DFT-r2SCAN run on defect chalcopyrite Al2CdS4 [I-4] finished: vibrational free energy (50 K) = 47 meV/atom, vibrational free energy (100 K) = 44 meV/atom, vibrational free energy (200 K) = 30 meV/atom, vibrational free energy (298 K) = 7 meV/atom, vibrational free energy (600 K) = -105 meV/atom, vibrational free energy (1000 K) = -310 meV/atom
DFT-HSE06 run on O9S2Zn3 [Cmcm] finished: electronic permittivity = 2.69, refractive index = 1.64, birefringence = 0.019, reflectance below the gap = 0.059, electronic polarisability = 14.9 Å³ per formula unit
r²SCAN + SOC run on ordered In0.5Al0.5O [R-3m] (remark: The undoped crystal's own electrons and holes change the coefficient by 10 μV/K or more up to 10¹⁸ per cm³ at 300 K, up to 10¹⁹ at 600 K and up to 10¹⁹ at 900 K, and the second set's often at heavier doping and lower temperature too. Those values hang on the gap, and on giving electrons and holes the same relaxation time. r2SCAN usually makes a gap too narrow. HSE06 gives these bands a gap of 0.38 eV) finished: undoped conductivity over relaxation time (300 K) = 0.12 ×10¹⁸ per Ω m s, undoped conductivity over relaxation time (600 K) = 2.6 ×10¹⁸ per Ω m s, undoped conductivity over relaxation time (900 K) = 8.4 ×10¹⁸ per Ω m s
r²SCAN+rVV10 run on AlClO [Pmmn], evaluated at temperature T = 600 K finished: cubic forces at classical thermal displacements percent of harmonic = 17, four phonon percent of heat carrying phonons scattering = 11, tunnelling percent of conductivity = 4
DFT-r2SCAN run on Ca2N8Si5 [Cc], evaluated at temperature T = 300 K finished: lattice thermal conductivity within one 100 nm grain (a) = 4.3 W/(m K), lattice thermal conductivity within one 100 nm grain (b) = 3.2 W/(m K), lattice thermal conductivity within one 100 nm grain (c) = 4.4 W/(m K)
r²SCAN and r²SCAN+rVV10 run on Ag2AsPS4 [P1] finished: highest polar longitudinal frequency = 499 cm-1
r²SCAN and r²SCAN+rVV10 run on P2Se6Si [R3] finished: largest Pockels coefficient = 2.93 pm/V, largest n3r = 88.7 pm/V, largest n3r over the permittivity along the field = 6.41 pm/V
r²SCAN+rVV10 run on IrSbS4 [C2/m] finished: mean on site force constant (Ir) = 349 N/m, mean on site force constant (Sb) = 222 N/m, mean on site force constant (S) = 162 N/m